Calculated properties

Formula & Space group & System & Method & Typical distance from Ta to the nearest Ta [Å] & Typical distance from Ta to the nearest Al [Å] & Typical distance from Ta to the nearest Ni [Å] & Typical distance from Al to the nearest Al [Å] & Typical distance from Al to the nearest Ni [Å] & Typical distance from Ni to the nearest Ni [Å] \\
\hline
nickel monoaluminide (NiAl) & No. 221 & randomly distributed Ta_Al substitutional defects, defect concentration 6% on the Al sublattice, 2.8 per 100 sites overall, FM starting configuration & DFT (PBEsol) & 4.52 & 2.88 & 2.49 & 2.85 & 2.47 & 2.84 \\